Computed values

Q: What does PET-MAD-S 1.6 (machine-learned potential) give for the neutral point defect V_Pd (11-fold site) in platinum palladium arsenide (PtPd5As) (space group P4/mmm, #123) (supercell size: 28 atoms, reference: pure elements)?
A: The formation enthalpy is 1.19 eV.

Task: estimate the PET-MAD-S 1.6 (machine-learned potential) result for a neutral Si-on-Nb antisite in TiSiNbGe3 (space group C2) (36-atom cell, from the pure elements).
Answer: formation enthalpy 4.01 eV

Task: estimate the SCAN+rVV10 result for the neutral point defect Pd_Hf in intermetallic MgHf2Pd9 (space group P4/mmm, #123) (supercell size: 24 atoms, reference: pure elements) (remark: doubtful: it includes the strain energy of another functional's geometry).
Answer: formation enthalpy 4.22 eV

Q: What does SevenNet-l3i5 (machine-learned potential) give for a neutral Sc vacancy in ScZn2BiO6 (space group R3) (40-atom cell, from the pure elements)?
A: The formation enthalpy is 12.18 eV.

Task: estimate the r2SCAN+D3(BJ) result for a neutral Te vacancy in Pd5Ag2Te (space group I4mm) (32-atom cell, from the pure elements).
Answer: formation enthalpy 2.88 eV

Q: What does r2SCAN meta-GGA give for a neutral Zn-on-Cd antisite in CdZn5S6 (space group Cm) (48-atom cell, from the pure elements)?
A: The formation enthalpy is -0.44 eV.

Task: estimate the HSE06 hybrid DFT result for the neutral point defect O_i in lithium palladium hydride (LiPdH) (space group P4/mmm, #123) (supercell size: 48 atoms, reference: pure elements) (remark: doubtful: it includes the strain energy of another functional's geometry).
Answer: formation enthalpy -2.10 eV

Q: What does PET-OMat-S (machine-learned potential) give for the neutral point defect P_In (site 2 of 3) in ordered In0.75Ga0.25P (space group I212121, #24) (supercell size: 32 atoms, reference: pure elements)?
A: The formation enthalpy is 2.00 eV.

Q: What does r2SCAN+SOC give for a neutral vanadium-on-Ir antisite defect in intermetallic V6IrGa (space group Pm-3, #200) (supercell size: 32 atoms, reference: pure elements) (remark: doubtful: it includes the strain energy of another functional's geometry)?
A: The formation enthalpy is 2.12 eV.

Task: estimate the MS0 result for the neutral point defect V_Pt in intermetallic Nb2PtGa3 (space group P63/mmc, #194) (supercell size: 36 atoms, reference: pure elements) (remark: doubtful: it includes the strain energy of another functional's geometry).
Answer: formation enthalpy 2.64 eV

Task: estimate the HSE06 hybrid DFT result for a neutral Nb vacancy (site 2 of 2) in Nb6O (space group C2/m) (28-atom cell, Nb-rich) (remark: doubtful: it includes the strain energy of another functional's geometry).
Answer: formation enthalpy 3.54 eV

Task: estimate the PET-OMat-S (machine-learned potential) result for the neutral point defect V_Hf (site 1 of 2) in hafnium titanium niobium nitride (Hf2TiNbN4) (space group I-4m2, #119) (supercell size: 32 atoms, reference: pure elements).
Answer: formation enthalpy 2.65 eV

Q: What does AM05 give for the neutral point defect V_H in rocksalt NaH (H-rich case, periodic cell with 54 atoms) (remark: doubtful: it includes the strain energy of another functional's geometry)?
A: The formation enthalpy is 1.29 eV.

Q: What does r2SCAN meta-GGA give for the neutral point defect V_Ge in calcium zinc germanide (CaZnGe) (space group P63/mmc, #194) (supercell size: 24 atoms, reference: pure elements)?
A: The formation enthalpy is 2.56 eV.

Task: estimate the MACE-MPA-0 (machine-learned potential) result for the neutral point defect Al_i in Ga3AlN2As2 (space group Cm, #8) (supercell size: 32 atoms, reference: pure elements).
Answer: formation enthalpy 1.39 eV

Task: estimate the r2SCAN meta-GGA result for the neutral point defect V_Au (site 3 of 3) in intermetallic AuSn3 (space group C2, #5) (Sn-rich case, periodic cell with 32 atoms) (remark: doubtful: it includes the strain energy of another functional's geometry).
Answer: formation enthalpy 0.83 eV

Q: What does PBEsol+D3(BJ) give for the neutral point defect Hg_Cd in cadmium mercury zinc telluride (CdHg2ZnTe4) (space group P-42m, #111) (supercell size: 32 atoms, reference: pure elements) (remark: doubtful: it includes the strain energy of another functional's geometry)?
A: The formation enthalpy is 0.36 eV.

Q: What does rMS-RPBEl give for the neutral point defect V_U in intermetallic UNi4Zn (space group F-43m, #216) (supercell size: 24 atoms, reference: pure elements) (remark: doubtful: it includes the strain energy of another functional's geometry)?
A: The formation enthalpy is 2.36 eV.

Task: estimate the optPBE-vdW result for a neutral S vacancy (site 4 of 4) in TaWV2S8 (space group P-6m2) (36-atom cell, from the pure elements) (remark: doubtful: it includes the strain energy of another functional's geometry).
Answer: formation enthalpy 3.46 eV

Task: estimate the DFT (PBEsol) result for a neutral Ge vacancy in Yb4Os7Ge6 (space group Im-3m) (34-atom cell, from the pure elements).
Answer: formation enthalpy 3.32 eV

Q: What does MACE-MPA-0 (machine-learned potential) give for the neutral point defect V_Ga (site 1 of 2) in gallium aluminum arsenide (Ga6AlAs7) (space group R3, #146) (supercell size: 42 atoms, reference: pure elements)?
A: The formation enthalpy is 2.25 eV.

Q: What does r2SCAN+D3(BJ)+SOC give for a neutral Se-on-Te antisite (site 1 of 4) in Hf3Zr2Se6Te4 (space group P3m1) (45-atom cell, from the pure elements) (remark: doubtful: it includes the strain energy of another functional's geometry)?
A: The formation enthalpy is -0.88 eV.

Task: estimate the HSE06 hybrid DFT result for the neutral point defect V_S (site 2 of 3) in a sheet of zirconium rhenium sulfide (ZrReS4) (supercell size: 36 atoms, reference: pure elements) (remark: doubtful: it includes the strain energy of another functional's geometry).
Answer: formation enthalpy 2.56 eV

Task: estimate the r2SCAN meta-GGA result for a neutral Ag vacancy in Ag2Ga2STe3 (space group C2) (32-atom cell, from the pure elements).
Answer: formation enthalpy 0.79 eV